| Compound | System | Functional | Remark | no. of unpaired e⁻ (charge +1) | no. of unpaired e⁻ (charge -1) | no. of unpaired e⁻ (charge -2) | Pt site-projected magnetic moment inside the PAW augmentation sphere, defect charge +1 [μ_B] | Pt site-projected magnetic moment inside the PAW augmentation sphere, defect charge -1 [μ_B] |
|---|---|---|---|---|---|---|---|---|
| 3R-MoS2 | point defect Pt_Mo | r2SCAN+rVV10 | the spin is unsure | 1 | 1 | 0.0 | 0.06 | 0.06 |